Calculated properties

Br₂Cl₆HfZr (space group P1) by PW91 (remark: doubtful: it includes the strain energy of another functional's geometry) => E_mix (ref. HfZrCl₈ and HfZrBr₈, both P2) -0.311 meV/atom
HfZrBr6Cl2 (space group P1) by DFT (r2SCAN) (remark: doubtful: it includes the strain energy of another functional's geometry) => E_mix (ref. HfZrCl₈ and HfZrBr₈, both P2) 0.962 meV/atom